Calculated properties

According to transition-state theory on r2SCAN+rVV10, the reaction [C4H9O3P]H* + MoCl5 → [C4H9O3P]MoCl4* + HCl at a full inhibitor layer of butylphosphonic acid (bound by BuPO3H2 + OH* → PC4H10O3* + H2O; 3.4 per nm²) on amorphous SiO2 surface with an OH density of 4.1 nm⁻² (10 Pa gas pressure, 1.45 nm² cell) (remark: not checked against measurements; an unconfirmed saddle; one patch of a glass that a learned potential made; the slab has a lower form; with estimated vibrations) has an Arrhenius activation energy at 400 °C, relative to the adsorbed state of 0.58 eV, a base-10 logarithm of the Arrhenius A factor for reaction from the adsorbed precursor state in s⁻¹ at 400 °C of 12.2, a log10 of the surface reaction rate constant relative to the adsorbed state, k in s⁻¹, T = 400 °C of 7.9 and a log10 of the reaction probability per surface collision at 400 °C of -4.6.